V_O + 2 F near the m-HfO2(001)/a-SiO2 interface, 0.7 Å into the monoclinic HfO2 from interface 1 by HISS (remark: one site in one model; shallow levels aren't counted; includes a wider rearrangement of the stack) -> stable charge with the Fermi level at the VBM of monoclinic HfO2 2 e, stable charge with the Fermi level at the CBM of monoclinic HfO2 0.00 e